DFT results

Task: estimate the r2SCAN with HSE06 band edges result for the point defect Ti_Ta in TaInSr₂O₆ (No. 12) (remark: further charges may be stable).
Answer: unpaired-spin count for q = +1 0.00, unpaired-spin count for q = 0 1, unpaired-spin count for q = -1 0.00 and unpaired-spin count for q = -2 1

Q: What does r2SCAN+rVV10 give for C₂H₄NaO₆P (No. 13)?
A: The exfoliation energy (E_exf) is 38.5 meV/Å^2, the exfoliation energy is 54 meV atom⁻¹, the exfoliation energy without layer relaxation is 51.1 meV/Å^2 and the monolayer ionization energy is 6.51 eV.